Computed values

Formula & Space group & Functional & r2SCAN adsorption energy difference (H₂O minus NH₃) [eV] \\
\hline
W3B2 & P4/mbm & r2SCAN & 0.453 \\